r2SCAN+rVV10 run on Er3 In4 Li1 (space group P4/mmm), face: (1 1 0) finished: surface energy of the most stable (110) termination = 0.98 J/m2, work function Φ of the (110) surface (lowest-energy termination) = 3.71 eV
r2SCAN run on Ag1 Pd1 Sc2 (space group P4/mmm), face: (1 1 0) finished: surface energy of the most stable (110) termination = 1.24 J/m2, work function Φ of the (110) surface (lowest-energy termination) = 3.59 eV
r2SCAN run on Al1 Fe3 Si2 (space group P4/mmm), face: (1 1 0) finished: surface energy of the most stable (110) termination = 2.22 J/m2
r2SCAN run on As3 Sc8 Se5 (space group I4/mmm), face: (1 1 0) finished: surface energy of the most stable (110) termination = 0.54 J/m2, work function Φ of the (110) surface (lowest-energy termination) = 3.11 eV